DFT results

At the r2SCAN level, GaHfTe (space group P4/nmm) shows a worst-axis resistivity scaling figure of merit ρ0 × λ of 36.8 ×10⁻¹⁶ Ω m².
According to r2SCAN, Sr4Au5Ge3 (space group Cm) has a stiffness matrix element C46 of -1.5 GPa.
At the r²SCAN+rVV10 level, Ba2InAlSe5 (space group Cmc21) shows a ⟨q_Bader⟩(Ba) of 1.45 e, a ⟨q_Bader⟩(In) of 1.22 e, a ⟨q_Bader⟩(Al) of 2.21 e and a ⟨q_Bader⟩(Se) of -1.27 e.
At the r²SCAN + spin-orbit coupling level, C10H10Br4I2N2O2U (space group P-1) shows a hole-band spin splitting of 0.00 meV, an α (VB spin splitting) of 0.00 eV Å, a conduction band spin-splitting energy of 0.00 meV and a conduction-band spin-splitting coefficient α of 0.00 eV Å.